Task: estimate the r2SCAN+rVV10 result for Sr2NpTe4 (Pbam).
Answer: average Bader charge of Sr 1.49 e, average Bader charge of Np 1.74 e and average Bader charge of Te -1.18 e